DFT results

We ran PET-OMat-S (machine-learned potential) on Al<sub>3</sub>Ga<sub>2</sub>N<sub>3</sub>As<sub>2</sub> (Cm, monoclinic) and found that its Hill-averaged shear modulus G<sub>H</sub> is 31.04 GPa, its E<sub>VRH</sub> is 82.80 GPa, its Poisson's ratio (Voigt–Reuss–Hill average) is 0.334, its aggregate compressional wave velocity V<sub>P</sub> is 5.216 km/s, its transverse elastic wave velocity in the polycrystal is 2.606 km/s and its θ<sub>D</sub> from elastic constants is 353.1 K.